{"formula": "a-Zr0.6La0.4O1.8 in contact with 4H-SiC", "xc": "dielectric-dependent PBE0", "remark": "a learned potential made the glass", "theoretical Eg of the dielectric [eV]": 5.53}
{"formula": "HfNbAg intermetallic", "sg": "#129", "xc": "r²SCAN", "ΔEf [eV per atom]": -0.08}
{"formula": "Mg(OH)2/MoSSe van der Waals heterostructure", "xc": "r²SCAN+rVV10", "interlayer binding energy [meV Å⁻²]": 15.0, "interlayer separation [Å]": 2.49, "interface dipole Δ [eV]": -0.176}
{"formula": "Ni3Ge on Ge(111)", "xc": "r²SCAN with HSE06 band edges", "barrier height ΦBn [eV]": 0.720, "barrier height ΦBp [eV]": -0.0677}
{"formula": "Pnma SnS(100) on Fm-3m MgO(100)", "xc": "r²SCAN+rVV10", "interfacial work of separation [J m⁻²]": 0.445, "closest atomic contact across the interface [Å]": 3.05, "interface dipole Δ [eV]": 0.246}
{"formula": "cubic BaF2(111) covered by cubic TiN(100), fit 3", "xc": "r²SCAN+rVV10", "remark": "this method failed a lab check: work of separation", "interfacial work of separation [J m⁻²]": 0.548}
{"formula": "pyrochlore La2Zr2O7(110) covered by rhombohedral GeSb2Te4(0001)", "xc": "r²SCAN+rVV10", "interfacial work of separation [J m⁻²]": 0.263, "closest atomic contact across the interface [Å]": 3.22, "interface dipole Δ [eV]": 0.0110}
{"formula": "wurtz-stannite Cu2HgSiSe4(010) covered by delafossite PtCoO2(01-12)", "xc": "r²SCAN+rVV10", "remark": "this method failed a lab check: work of separation", "interfacial work of separation [J m⁻²]": 0.765}
{"formula": "monoclinic Lu2WO6(100)/cubic Si(100) stack, fit 2", "xc": "r²SCAN+rVV10 with HSE06 band edges", "Ev(film) - Ev(substrate) [eV]": -3.96, "Ec(film) - Ec(substrate) [eV]": -0.338}
{"formula": "I41/amd Sn(100) on P6/mmm La10Si8O3(10-10)", "xc": "r²SCAN+rVV10", "interfacial work of separation [J m⁻²]": 1.57, "closest atomic contact across the interface [Å]": 2.60, "contact potential difference Φ(film) − Φ(substrate) [eV]": 1.71}
{"formula": "W on AlGaAs2(110)", "xc": "r²SCAN with HSE06 band edges", "remark": "this method failed a lab check: a barrier's change between two contacts on one III–V crystal; this method failed a lab check: a barrier's change between two nitrides or other such compounds on Si or Ge", "barrier height ΦBn [eV]": 0.694, "barrier height ΦBp [eV]": 1.04}
{"formula": "1L ZrS3/Ta(111) interface", "xc": "r²SCAN+rVV10", "remark": "the sheet didn't stay whole", "Wad (unrelaxed) [J m⁻²]": 6.58, "interface distance d [Å]": 1.28, "contact work function [eV]": 3.86, "ΔE_vac on adding the sheet [eV]": 0.748}
{"formula": "Rh(111) bonded to SrF2(111)", "xc": "r²SCAN+rVV10 with HSE06 band edges", "barrier height ΦBn [eV]": 3.84}
{"formula": "cubic RuAl(100) covered by cubic TiN(100), fit 2", "xc": "r²SCAN+rVV10", "interfacial work of separation [J m⁻²]": 3.62, "closest atomic contact across the interface [Å]": 2.17, "contact potential difference Φ(film) − Φ(substrate) [eV]": -1.58}
{"formula": "SiC(110) [F-43m]/rhombohedral LaAlO3(11-20) stack", "xc": "r²SCAN+rVV10 with HSE06 band edges", "Ev(film) - Ev(substrate) [eV]": 2.86, "Ec(film) - Ec(substrate) [eV]": -0.161}
{"formula": "cubic CaF2(111) covered by rhombohedral Bi(0001)", "xc": "r²SCAN+rVV10", "remark": "this method failed a lab check: work of separation", "interfacial work of separation [J m⁻²]": 0.219}
{"formula": "trigonal AgScSe2(10-10) covered by monoclinic Pt5Se4(001)", "xc": "r²SCAN+rVV10", "closest atomic contact across the interface [Å]": 2.44}
{"formula": "PtSTe/MoTe2 van der Waals heterostructure", "xc": "HSE06 with r²SCAN's spin-orbit shift", "theoretical Eg(bottom layer) [eV]": 1.37, "theoretical Eg(top layer) [eV]": 1.23}
{"formula": "SnSe2/HfNBr van der Waals heterostructure", "xc": "HSE06 with r²SCAN's spin-orbit shift", "theoretical Eg(bottom layer) [eV]": 2.97, "theoretical Eg(top layer) [eV]": 1.45}
{"formula": "cubic TiC(100) covered by 413 MAX phase AlTi4N3(0001)", "xc": "r²SCAN+rVV10", "interfacial work of separation [J m⁻²]": 4.27, "closest atomic contact across the interface [Å]": 2.19, "contact potential difference Φ(film) − Φ(substrate) [eV]": 0.325}
{"formula": "γ-AgI(110) covered by cubic CdTe(110)", "xc": "r²SCAN+rVV10", "interfacial work of separation [J m⁻²]": 0.555, "closest atomic contact across the interface [Å]": 2.71, "interface dipole Δ [eV]": -0.419}
{"formula": "cubic CdS(110) covered by monoclinic TaAs2(20-1)", "xc": "r²SCAN+rVV10", "closest atomic contact across the interface [Å]": 2.32, "interface dipole Δ [eV]": 0.262}
{"formula": "titanium iron germanide TiFe6Ge6", "sg": "#191", "case": "(10-11) facet", "xc": "r²SCAN", "work function φ [eV]": 4.61}
{"formula": "cubic SiC2N4(110)/monoclinic Cu2GeSe3(010) stack", "xc": "r²SCAN+rVV10 with HSE06 band edges", "Ev(film) - Ev(substrate) [eV]": -2.29, "Ec(film) - Ec(substrate) [eV]": 2.79}
{"formula": "Be deposited on a-Al2O3", "xc": "r²SCAN", "remark": "a learned potential made the glass", "vacuum work function of the electrode cleaved from the insulator [eV]": 4.17, "W_sep (unrelaxed) [J m⁻²]": 2.41}
{"formula": "rhombohedral SrCN2(01-12) covered by trigonal HfTe2(0001)", "xc": "r²SCAN+rVV10", "closest atomic contact across the interface [Å]": 3.26, "interface dipole Δ [eV]": 0.340}
{"formula": "Nb3Sb", "sg": "Pm-3n", "xc": "r²SCAN", "rigidity modulus [GPa]": 87, "modulus of elasticity [GPa]": 225}
{"formula": "interface of GaSb with In0.75Ga0.25As0.25Sb0.75, (001) orientation, at the in-plane lattice constant of GaSb", "xc": "HSE06 + SOC", "Ec(second layer) - Ec(first layer) [eV]": -0.431, "Ev(first layer) - Ev(second layer) [eV]": -0.0483, "theoretical Eg(first layer) [eV]": 0.589, "theoretical Eg(second layer) [eV]": 0.109}
{"formula": "NiGe/InGaP2(110) metal-semiconductor junction", "xc": "r²SCAN", "interfacial energy γ [J m⁻²]": 1.05}
{"formula": "interface of In0.375Al0.4375Ga0.1875As with In0.375Ga0.625As, (001) orientation, at the in-plane lattice constant of InP", "xc": "HSE06 + SOC", "Ec(second layer) - Ec(first layer) [eV]": -0.431, "Ev(first layer) - Ev(second layer) [eV]": -0.243, "theoretical Eg(first layer) [eV]": 1.28, "theoretical Eg(second layer) [eV]": 0.602}
{"formula": "Cu(111) on Ta-ended TaN(10−11) (tungsten carbide structure)", "xc": "r²SCAN+rVV10", "interfacial work of separation [J m⁻²]": 3.65, "work of adhesion (lesser of the work of separation and twice the metal surface energy) [J m⁻²]": 3.65, "Young's contact angle [degrees]": 13.9, "interface spacing [Å]": 2.28}
{"formula": "P21/c La2SiO5(010) on I4/mmm Ca4P2O(001), fit 2", "xc": "r²SCAN+rVV10", "interfacial work of separation [J m⁻²]": 0.978, "closest atomic contact across the interface [Å]": 2.17, "interface dipole Δ [eV]": -0.769}